Calculated properties

With DFT-r2SCAN, we obtain for N at a vacancy trap on the Al sublattice of Ru2Al3 (space group I4/mmm) (the lowest of the inequivalent Al sites, N next to 1 Al and 4 Ru, including the vacancy's formation, N taken from NH3 with release of H2, removed Al referred to the pure element) (remark: not checked against measurements) a heat of solution without zero-point correction of 3.98 eV and a ZPE-corrected solution energy of 3.55 eV. Calculations on a C atom (bonded to 3 H and C) of intact adsorbed EtI on Mo(110) with half a monolayer of O adsorbed at three-fold hollows in a (2×1) pattern (coverage 0.89 per nm²) with r²SCAN ΔSCF on r²SCAN+rVV10 geometries (remark: not checked against measurements) yield a core-level C 1s binding-energy shift (relative to C bonded to 3 H and C in gaseous EtI, after adding the adsorbate-free surface's work function) of -0.96 eV, an initial-state part of the C 1s shift (relative to C bonded to 3 H and C in gaseous EtI, after adding the adsorbate-free surface's work function) of 1.04 eV and a final-state (screening) part of the C 1s shift (relative to C bonded to 3 H and C in gaseous EtI, after adding the adsorbate-free surface's work function) of -2.00 eV. Calculations on the reaction SiH3(NiPr2) → SiH2(NiPr2)* + H* (SiH3(NiPr2) = (diisopropylamino)silane) on clean Cu(111) surface (0.88 nm² cell, gas at 10 Pa) with transition-state theory on rev-vdW-DF2//r²SCAN+rVV10 (remark: this method missed its lab check on sticking probabilities; no saddle was found) yield a log10 of the reaction probability per surface collision at 250 °C of 0.0. With BEEF-vdW on rescaled rev-vdW-DF2 geometries, we obtain for S substituting for one Al atom at a depth of 2.1 Å in Al/Co-terminated CoAl(110) (remark: the same calculation in rev-vdW-DF2 missed its lab check on pure metals) a substitutional formation energy E_f (μ_S from gaseous H2S minus H2, μ_Al from bulk solid Al) of 1.87 eV and an impurity segregation energy, E(this site) − E(same site type 4.1 Å deep) of -0.76 eV.